Computed values

Q: What does r²SCAN give for half-Heusler MnAuSb?
A: The small-sphere absorption in water over the 400–700 nm range is 20 μm²/μm³ and the small-sphere absorption in water over the 700–1350 nm range is 5.9 μm²/μm³.

Q: What does r²SCAN give for Ni2Ru2Rh (space group C2/m)?
A: The small-sphere absorption in water over the 400–700 nm range is 6.6 μm²/μm³ and the small-sphere absorption in water over the 700–1350 nm range is 1.7 μm²/μm³.